orthorhombic ordered Ga0.5Al0.5 (Aem2), (100)-oriented surface, 4.6 Å film | LDA | E_vac − E_F 4.39 eV
rhombohedral TiCrC2 (R-3m), (11-20)-oriented surface, 5.9 Å film | PBE (remark: doubtful) | E_vac − E_F 4.02 eV
Fe5PtNi4 (Pmmm), (110) surface, 6.3 Å film | PBE | E_vac − E_F 4.90 eV
cubic LaO (Fm-3m), (110)-oriented surface, 7.2 Å film | PBE | E_vac − E_F 2.36 eV
tetragonal Zr2PdZn (P4/mmm), (110)-oriented surface, 4.8 Å film | PBE | E_vac − E_F 4.32 eV
tetragonal ordered Zr0.5Ti0.5N (P4/mmm), (110)-oriented surface, 4.4 Å film | PBE | E_vac − E_F 2.54 eV
tetragonal RuCuAl4 (I422), (100)-oriented surface, 8.9 Å film | r2SCAN | E_vac − E_F 4.40 eV
VAlBi (P3112), (0001) surface, 4.8 Å film | PBE | E_vac − E_F 3.92 eV
CoPdSi2 (P21), (100) surface, 9.2 Å film | PBE | E_vac − E_F 4.62 eV
monoclinic MnFe3 (C2/m), (010)-oriented surface, 7.2 Å film | LDA (remark: doubtful) | E_vac − E_F 4.71 eV
orthorhombic Fe2Co2PtNi (Amm2), (010)-oriented surface, 5.5 Å film | r2SCAN | E_vac − E_F 4.59 eV
trigonal ordered W0.5Mo0.5N (P3m1), (11-20)-oriented surface, 7.4 Å film | PBE | E_vac − E_F 4.18 eV
monoclinic Sc2Nb2AuAg (Cm), (010)-oriented surface, 7.6 Å film | r2SCAN | E_vac − E_F 3.54 eV
rock-salt InN, (001)-oriented surface, 16.3 Å film | PBEsol | E_vac − E_F 4.32 eV
NaTl-type LiZn (Fd-3m), (111)-oriented surface, 7.1 Å film | PBE+D3(BJ) | E_vac − E_F 2.91 eV
C11b Hf2Cu, (001)-oriented surface, 11.2 Å film | PBE | E_vac − E_F 3.94 eV